Computed values

According to optB88-vdW//rev-vdW-DF2, HCO adsorbed on the Rh(111) surface with 1.9 preadsorbed EtCp ligands per nm² (surface cell area 1.57 nm²) (remark: the same calculation in rev-vdW-DF2 missed its lab check on clean surfaces) has a formation energy E_f with respect to gaseous CH₄, H₂O and H₂ of 1.09 eV.